Computed values

crystal & case & method & remark & result \\
\hline
SiO$_{2}$(101) (α-cristobalite, single SiOH: 4.9 nm⁻²) & Si atom (bonded to 2 F, and to O of the surface) of intact adsorbed SiF2, θ = 0.61 nm⁻² & HSE06 ΔSCF on r2SCAN+rVV10 geometries & not checked against measurements; at best metastable, as a reacted form is lower & core-level Si 2p3/2 binding-energy shift (relative to Si bonded to 2 F in gaseous SiF2) -1.74 eV \\
OH/H-terminated Si(100)-(2×1) (one of each per dimer, all OH on the same side of the dimer row) & Si atom (in C3H9Si; bonded to 3 C, and to O of the surface) of the adsorbed product of the step O-H* + SiMe3(NMe2) → O-SiMe3* + HNMe2, θ = 0.85 nm⁻² & HSE06 ΔSCF on r2SCAN+rVV10 geometries & not checked against measurements; the product may have lower forms & core-level Si 2p3/2 binding-energy shift (relative to Si bonded to N and 3 C in gaseous SiMe3(NMe2)) -0.50 eV \\
amorphous Al$_{2}$O$_{3}$ with 7.2 OH groups/nm² & Si atom (bonded to C and 3 Cl, and to O of the surface) of intact adsorbed SiMeCl3, θ = 0.90 nm⁻² & HSE06 ΔSCF on r2SCAN+rVV10 geometries & not checked against measurements; one small patch, and a learned potential made the glass; the surface is metastable, as it has a lower form; at best metastable, as a reacted form is lower; a bond of the surface opens & core-level Si 2p3/2 binding-energy shift (relative to Si bonded to C and 3 Cl in gaseous SiMeCl3) -1.32 eV \\
hydroxylated ($\bar{1}$11) surface of monoclinic ZrO$_{2}$ with 4.5 bridging OH groups per nm² & Si atom (bonded to 3 C and Cl) of intact adsorbed SiMe3Cl, θ = 0.75 nm⁻² & HSE06 ΔSCF on r2SCAN+rVV10 geometries & not checked against measurements; at best metastable, as a reacted form is lower & core-level Si 2p3/2 binding-energy shift (relative to Si bonded to 3 C and Cl in gaseous SiMe3Cl) -0.46 eV \\